## CH$_{3}$OH(a) → CH$_{3}$O(a) + H(a) on the Mo(110) surface with a preadsorbed bromine density of 6.2 atoms/nm², surface cell area 1.12 nm²
r2SCAN+rVV10//rev-vdW-DF2 results
remark: the same calculation in rev-vdW-DF2 missed its lab check on clean surfaces' barriers
reaction barrier measured from the adsorbed reactant: 0.46 eV
E$_{a}$,rev (from separately adsorbed products): 1.93 eV
coverage-induced shift of the transition-state energy from its clean-surface value, both relative to the gas phase: 0.25 eV